Simulation summary

## K2VBr3F [Immm]
LDA results
remark: not the ground state
volume per atom: 24.4 A^3/atom

## ReS5TeW2 [#8]
HSE06+D3(BJ) results
formation enthalpy: -0.69 eV/atom

## Al2InGa2As5 [Cm]
r2SCAN results
formation enthalpy: -0.50 eV/atom

## V4SnN2Se [P-6m2]
r2SCAN results
remark: doubtful
volume per atom: 13.2 A^3/atom

## ordered W0.5Mo0.5PtAl2 [#47]
r²SCAN+SOC results
DOS near EF (about ±0.2 eV): 0.593 states/eV per atom

## HfLu3Pd4 [#8]
HSE06 results
lowest optical phonon frequency at Γ (imaginary shown as negative): 36.34 cm-1

## Au3GeY [#99]
r2SCAN results
DOS near EF (about ±0.2 eV): 0.416 states/eV per atom
free-carrier plasma energy averaged over all directions: 5.136 eV
ab-plane unscreened plasma frequency: 5.052 eV
Drude plasma frequency for light polarized along c: 5.301 eV
orientation-averaged ρλ product: 13.65 10⁻¹⁶ Ω m²
in-plane ρλ product: 14.03 10⁻¹⁶ Ω m²

## ClHfS2Tl [#11]
PET-OMAD-S (machine-learned potential) results
volume per atom: 25.5 A^3/atom

## ordered Cd0.4Zn0.6S0.6Se0.4 [#44], (010) biaxial strain, ε = +3%
PBEsol results
volume per atom: 23.4 A^3/atom

## monoclinic yttrium(III) oxide [#12], +2.25% strain applied along the [100] axis
r2SCAN results
E_strained − E_unstrained: 2.905 meV/atom
applied uniaxial stress (σ > 0 for tension): 3.030 GPa

## Ti3Y [#194]
HSE06 results
computed E_gap: 0.00 eV

## Sc2InAlN4 [P2/m]
PBEsol results
formation enthalpy: -1.21 eV/atom

## CaSe2SnSr2Te2 [#10]
PBEsol results
volume per atom: 31.1 A^3/atom

## In2O6SnZn [#146], +2.4% strain applied along the [0001] axis
HSE06 results
computed E_gap: 2.91 eV

## Be3Cd3Se4Te2 [#156]
WC results
computed minimum vertical band gap: 0.337 eV

## P3RbZn4 [#166]
WC results
computed E_gap: 0.26 eV

## HfFeNiSi2 [I-4m2]
MACE-MPA-0 (machine-learned potential) results
lowest optical phonon frequency at Γ (imaginary shown as negative): 95.46 cm-1

## Al5As6In2P [#160]
PBEsol results
computed minimum vertical band gap: 0.943 eV

## Cu2GaZr [#225], under uniaxial strain of -2.25% in the [111] direction, other dimensions fixed
HISS+SOC results
computed E_gap: 0.00 eV

## SnZr2 [#139]
r2SCAN results
volume per atom: 22.5 A^3/atom

## ordered In1.5Al2.5P3Bi [#160]
r²SCAN+rVV10 results
DOS near EF (about ±0.4 eV): 0.126 states/eV per atom

## ordered CsRbAuAs0.5P0.5 [#6]
EV93 results
remark: doubtful
electron effective mass m*: 0.50 m₀

## BiPO4 [Cmcm], at 6 GPa
r2SCAN results
computed E_gap: 4.43 eV
lab value: BiPO4 (phase not stated) at ambient pressure: band gap 3.85 eV

## C2In2TaV3 [#156]
r2SCAN results
DOS near EF (about ±0.2 eV): 0.645 states/eV per atom

## CuSr2Zn [#160], +2.4% strain applied along the [11-20] axis
PET-MAD-S 1.6 (machine-learned potential) results
remark: without LO-TO splitting
highest-frequency Γ mode without LO–TO splitting: 166 cm-1

## ordered Mg0.25Cd0.25Zn0.5S [#156]
PET-OMat-S+D3(BJ) (machine-learned potential) results
remark: without LO-TO splitting
highest-frequency Γ mode without LO–TO splitting: 387 cm-1

## CaFH2Rb [#123]
WC results
electron effective mass m*: 0.48 m₀

## O2Sc6TaV [#225]
r²SCAN+SOC results
magnetic moment: 0.29 μB per atom

## molybdenum trisulphide [#74], (001) plane strained biaxially by +2%, remaining dimensions unchanged
CHGNet 0.3.0 (machine-learned potential) results
lowest optical phonon frequency at Γ (imaginary shown as negative): -228.7 cm-1

## AuCdNi2 [#123], -0.5% strain applied along the [100] axis
PBEsol results
computed E_gap: 0.00 eV

## Br6CdGeLi2 [#146]
PET-OMat-S (machine-learned potential) results
elastic constant C44: 10.61 GPa
ν (Hill average): 0.317
polycrystalline longitudinal sound velocity: 3.066 km/s
S-wave velocity of the polycrystalline material: 1.587 km/s
θD from the mean sound velocity: 176.3 K

## ordered Cs0.5Rb1.5TlInTe2 [#6]
HSE06 results
volume per atom: 44.0 A^3/atom